Within r²SCAN+rVV10, LaCuBi2 in No. 129 is found to have a formation energy of -0.65 eV/atom.
Sr2NiIr3Sn4 in No. 115 was studied in DFT (r2SCAN), where its formation energy equals -0.47 eV/atom.
Within r²SCAN+rVV10, C8H6Cl2LiN2O5 in No. 2 is found to have a formation energy of -0.54 eV/atom.
Within DFT (r2SCAN), TiAl3-type Pd3Tl in I4/mmm is found to have a formation energy of -0.24 eV/atom.
Within DFT (r2SCAN), Zr6SnSb2 in P-62m is found to have a formation energy of -0.66 eV/atom.
La2CoInSn in P4/mmm was studied in DFT (r2SCAN), where its formation energy equals -0.50 eV/atom.
Y2AgTe in Cmcm was studied in r²SCAN+rVV10, where its formation energy equals -0.93 eV/atom.
Na2CuRhCl6 in No. 146 was studied in DFT (r2SCAN), where its formation energy equals -1.27 eV/atom.
CsRb2IrF6 in No. 59 was studied in DFT (r2SCAN), where its formation energy equals -2.48 eV/atom.
PuSnAsO in No. 166 was studied in r²SCAN+rVV10, where its formation energy equals -1.73 eV/atom.
Within r²SCAN+U, PuVO5 in No. 15 is found to have a formation energy of -2.62 eV/atom.
Within r²SCAN+rVV10, ReCl2F6 in No. 7 is found to have a formation energy of -1.85 eV/atom.
Within DFT (r2SCAN), Ti3Mo2Ni in No. 123 is found to have a formation energy of -0.17 eV/atom.
Within r²SCAN+rVV10, AlSn4Sb5 in No. 160 is found to have a formation energy of 0.07 eV/atom.
RbTlGeSe3 in No. 12 was studied in r²SCAN+rVV10, where its formation energy equals -0.74 eV/atom.
FrTbO2 in No. 194 was studied in DFT (r2SCAN), where its formation energy equals -2.79 eV/atom.